At the MS2 level, Sc2AsPS8 (P1) (remark: doubtful: it includes the strain energy of another functional's geometry) shows an energy of mixing from ScPS4 and ScAsS4 in the P-1 structure of 1.965 meV/atom.